crystal; system; method; remark; result
thermal ALD of Mo on Mo(111) using MoO2I2 and CH3OH; doses: 10 Pa for 2 s then 100 Pa for 10 s, with 5 s purges; a mean-field microkinetic model on RPBE//rev-vdW-DF2 (worse than guessing on published processes); "this model missed its lab check; a real surface may go on oxidising; no growth of Mo; that may be false, as this functional puts deposition too far uphill"; "net Mo growth per cycle (100 °C) 0.00 atoms/nm²; net Mo growth per cycle (200 °C) 0.00 atoms/nm²; net Mo growth per cycle (300 °C) 0.00 atoms/nm²; net Mo growth per cycle (400 °C) -0.069 atoms/nm²"
thermal ALD of MoSi2 on Si-terminated hexagonal MoSi2(10-11) from MoO2Br2, then SiCl4, then H2; doses: 10 Pa for 2 s then 100 Pa for 10 s then 100 Pa for 10 s, with 5 s purges; a mean-field microkinetic model on optB88-vdW//rev-vdW-DF2 (worse than guessing on published processes); "this model missed its lab check; some by-products' volatility is assumed; saturation is unsure, as dense layers rebuild the surface; no growth of MoSi2, with solid SiO2 favoured; that may be false, as this functional puts deposition too far uphill"; "net Mo growth per cycle (100 °C) 0.00 atoms/nm²; net Si growth per cycle (100 °C) 0.00 atoms/nm²; net Mo growth per cycle (200 °C) 0.00 atoms/nm²; net Si growth per cycle (200 °C) 0.0067 atoms/nm²; net Mo growth per cycle (300 °C) 0.0052 atoms/nm²; net Si growth per cycle (300 °C) 0.00 atoms/nm²"
thermal atomic layer deposition of Mo3Si from MoCl5, followed by SiCl4 and then H2, on the Si-terminated Mo3Si(110) surface; doses: 10 Pa for 2 s then 100 Pa for 10 s then 100 Pa for 10 s, with 5 s purges; a mean-field microkinetic model on r2SCAN+rVV10//rev-vdW-DF2 (worse than guessing on published processes); "this model missed its lab check; no growth of Mo3Si; that may be false, as this functional puts deposition too far uphill"; net Mo growth per cycle (200 °C) -0.011 atoms/nm²
Mo5Si3-on-Mo5Si3(110) thermal ALD (Si-terminated starting surface, MoO2Cl2 pulse then SiH2I2 pulse); doses: 10 Pa for 2 s then 100 Pa for 10 s, with 5 s purges; a mean-field microkinetic model on rev-vdW-DF2 (worse than guessing on published processes); "this model missed its lab check; some by-products' volatility is assumed; saturation is unsure, as dense layers rebuild the surface; no growth of Mo5Si3, with solid SiO2 favoured; that may be false, as this functional puts deposition too far uphill"; "net Mo growth per cycle (100 °C) 0.00 atoms/nm²; net Si growth per cycle (100 °C) 0.00 atoms/nm²; net Mo growth per cycle (200 °C) 0.00 atoms/nm²; net Si growth per cycle (200 °C) 0.00 atoms/nm²; net Mo growth per cycle (300 °C) 0.00 atoms/nm²; net Si growth per cycle (300 °C) 0.00 atoms/nm²"
MoO2Br2/NH3 thermal ALD of Mo2N on Mo/N-terminated β-Mo2N(001); doses: 10 Pa for 2 s then 100 Pa for 10 s, with 5 s purges; a mean-field microkinetic model on RPBE//rev-vdW-DF2 (worse than guessing on published processes); "this model missed its lab check; the model lacks some of a nitride's states, so a lack of growth may be false; saturation is unsure, as dense layers rebuild the surface; no growth of Mo2N; that may be false, as this functional puts deposition too far uphill"; "net Mo growth per cycle (400 °C) -0.021 atoms/nm²; net N growth per cycle (400 °C) -0.010 atoms/nm²"